compound; space group; case; theory; ionization energy [eV]
Y2Ge2O7; P43212; (001) surface; r2SCAN; 5.96
CdBe4Te5(210) surface; I-4; -; r2SCAN; 5.56